Simulation summary

crystal, space group, system, method, remark, result
(110) MnCoO4 surface, "Imma, no. 74", d_slab = 4.0 Å, r2SCAN meta-GGA, doubtful, surface energy γ 1.14 J/m^2
LaGa2Al4, Cmmm, -, r²SCAN+SOC, -, density of states N(E) averaged over approximately EF ± 0.2 eV 0.502 states/eV per atom
In2Ga4P5As, "P3m1, no. 156", "Cd on the Ga site (CdGa) (site 2 of 4), site fraction 1/16", HSE06 hybrid DFT, doubtful: it includes the strain energy of another functional's geometry, ΔE_sub 1.65 eV
RbLiCl2, Cmcm, "neutral Cl-on-Li antisite, 48-atom cell", GW (G0W0 from r²SCAN), doubtful, calculated largest gap near EF 5.437 eV
Au4Ag7Sb, C2/m, -, HSE06 hybrid DFT, -, density of states N(E) averaged over approximately EF ± 0.4 eV 0.216 states/eV per atom
(101) Sc4ZrN4 surface, "I4/m, no. 87", d_slab = 11.4 Å, DFT (PBEsol), -, density of states N(E) averaged over approximately EF ± 0.2 eV 0.450 states/eV per atom
PtSbAs, "P213, no. 198", -, MN15-L, -, median optical transition energy 2.308 eV
BaCuSb, P63/mmc, "(11-20) surface, 4.5 Å film", DFT (PBEsol), -, electron affinity (EA) 2.61 eV
HfPtGe, "P31m, no. 157", "neutral Ge vacancy (VGe) (next to 3 Hf and 6 Pt), 27-atom supercell, elemental reference states", HSE06 hybrid DFT, doubtful: it includes the strain energy of another functional's geometry, energy of formation 0.88 eV
Ba8ZnGa2, P-1, "neutral Ga vacancy, 33-atom cell, from the pure elements", DFT (PBEsol), -, energy of formation 1.29 eV
ordered K2CuAs0.5Sb0.5, "Amm2, no. 38", "neutral K self-interstitial (K(i)), simulation box of 32 atoms", vdW-DF-C09, -, calculated largest gap near EF 0.787 eV; calculated E_gap (HOMO-LUMO) 0.000 eV
(11-20) BaThSb2 surface, "R-3m, no. 166", d_slab = 6.9 Å, r2SCAN meta-GGA, -, vacuum work function 3.37 eV
TaS2, "C2/m, no. 12", -, r²SCAN+D3(BJ), -, density of states N(E) averaged over approximately EF ± 0.4 eV 0.468 states/eV per atom
ordered AgAlS0.5Se1.5, "C2, no. 5", -, DFT-LDA, -, CBM effective mass 0.15 m_e
ordered Ga0.4Al0.6P0.2Sb0.3As0.5, "C2, no. 5", -, HSE06 hybrid DFT, -, average distance between As and its 4 nearest neighbours 2.467 Å; average distance between Sb and its 4 nearest neighbours 2.617 Å
AcHgO6I, "P312, no. 149", "neutral I self-interstitial (I(i)), simulation box of 27 atoms", DFT (PBEsol), -, total magnetization of the cell 1 μ_B; largest on-site spin moment 0.416 μ_B